DFT results

W2Mo5N7 (P-6m2); DFT (PBEsol); electronic density of states near the Fermi level (within about 0.4 eV): 0.541 states/eV per atom
HfTi2Ta3N6 (Pmm2); PW91; electronic density of states near the Fermi level (within about 0.4 eV): 0.417 states/eV per atom
CoRu3Si8 (Pmmm); DFT (PBE); electronic density of states near the Fermi level (within about 0.4 eV): 0.408 states/eV per atom
Ta3V3B8 (Cm), -1.2% isotropic strain within the (001) plane; r2SCAN meta-GGA; electronic density of states near the Fermi level (within about 0.4 eV): 0.326 states/eV per atom; elastic strain energy: 5.797 meV atom⁻¹; mean in-plane normal stress in the tension-positive convention: -8.169 GPa